Calculated properties

Compound & Symmetry & Method & Result \\
\hline
Rb2LaBiTe4 & P2/m & r2SCAN+rVV10 & hole mass (along b) 0.41 m_e; hole mass (at 4° from the normal to the bc plane) 1.6 m_e; hole mass (at 4° from c) 3.4 m_e \\
HfTi$_2$Ta & P4/mmm, No. 123 & DFT (r2SCAN) & wavelength (dip in reflectance) 540 nm; reflectance (dip in reflectance) 40 % \\
Sc$_2$Pd$_3$Sn & P$\bar{3}$m1, No. 164 & DFT (r2SCAN) & resistivity times mean free path along worst axis 20.6 ×10⁻¹⁶ Ω m² \\
LaTiF$_6$ & Immm, No. 71 & r2SCAN+U & field gradient Vzz (La) -2.84 ×10²¹ V/m²; field gradient's asymmetry (La) 0.02; quadrupole coupling size (La) 14.1 MHz; highest NQR line (La) 3.03 MHz; field gradient Vzz (Ti) 9.17 ×10²¹ V/m²; field gradient's asymmetry (Ti) 0.14 \\
C$_8$H$_5$F$_3$OS & P2$_1$/c, No. 14 & r2SCAN+rVV10 & mean Bader charge (C) 0.32 e; mean Bader charge (H) 0.08 e; mean Bader charge (O) -1.15 e; mean Bader charge (S) 0.21 e; mean Bader charge (F) -0.67 e \\
Ba$_3$CaBi$_2$O$_9$ & Immm, No. 71 & DFT (r2SCAN) & volume 16 Å³/atom \\
YCoRu$_2$Ga$_4$ & R$\bar{3}$m, No. 166 & DFT (r2SCAN) & hydrostatic bulk modulus 117 GPa \\
wurtsalt ZnZrN$_2$ & - & r2SCAN shifted to the HSE06 gap & onset of direct absorption at 1 per μm 3.94 eV; theoretical onset above band gap 0.73 eV; onset of direct absorption at 10 per μm 4.03 eV; direct absorption at 589 nm 0.00 per μm; efficiency of an ideal solar cell 0.5 μm thick by direct absorption 0.0 % \\